First-principles data

HSE06 run on SiO2 on Si0.5Ge0.5(001) pseudomorphic to Si, Si dangling bond (backed by two Si and one Ge, a centre of the Pb family) with added F near the interface, Si0.5Ge0.5 side of interface 1, d = 0.9 Å (remark: one site in one model; the site was built around H, so may be tight; a lower structure may be missing; not checked against measurements) finished: F binding energy (positive if bound) relative to interstitial F 8.4 Å into Si0.5Ge0.5, Fermi level at the Si0.5Ge0.5 VBM = 2.76 eV, binding energy (positive if bound) relative to interstitial F 8.4 Å into the Si0.5Ge0.5, Fermi level at mid-gap of Si0.5Ge0.5 = 3.04 eV, E_b (positive = bound) vs. F_i at 8.4 Å depth in Si0.5Ge0.5, E_F = E_CBM of Si0.5Ge0.5 = 2.31 eV